Within r2SCAN, the Te-vacancy pair (Te_As–Va_As) in CuAu-I ordered GaInAs2 (alternating In and Ga (001) planes (real alloy largely random), charge state +2) is found to have an atoms-in-molecules (AIM) charge of one arsenic atom 6.1 Å from the defect's center of -0.68 e.